Computed values

* chalcopyrite zinc germanium phosphide: HSE06 calculated least direct gap 2.04 eV [experimental value: smallest direct gap = 2.37 eV (chalcopyrite, 298 K)]
* AgRhO2 (silver rhodium oxide) [P63/mmc, no. 194]: r2SCAN calculated least direct gap 1.11 eV